HSE06 gives an As vacancy near the interface of HfO2 on Ga-terminated GaAs(001) (1.8 Å into the GaAs from interface 1, the upper cation-terminated (001) face of GaAs against HfO2, at a site bonded to 4 Ga) (remark: one site in one model; a metastable level; this method missed its lab check; includes rebonding) an ε<sub>vert</sub>(+3→+2) − E<sub>VBM</sub>(GaAs) of 1.01 eV, a structural relaxation energy after vertical charging, q = +3 to q = +2 of 0.65 eV, an ε<sub>vert</sub>(+2→+3) − E<sub>VBM</sub>(GaAs) of -0.37 eV, a structural relaxation energy after vertical charging, q = +2 to q = +3 of 0.73 eV and a ΔQ (+3/+2) of 9.7 amu^½ Å.
HSE06 gives an O vacancy near the interface of Al2O3 on As-terminated GaAs(001) (2.5 Å into the amorphous Al2O3 from interface 1, the upper As-terminated (001) face of GaAs against Al2O3, at a site bonded to 3 Al) (remark: one site in one model; one charge is only metastable; a lower structure may be missing; this method missed its lab check; includes rebonding) an ε<sub>vert</sub>(+2→+1) − E<sub>VBM</sub>(GaAs) of 1.17 eV, a structural relaxation energy after vertical charging, q = +2 to q = +1 of 1.48 eV and a ΔQ (+2/+1) of 6.8 amu^½ Å.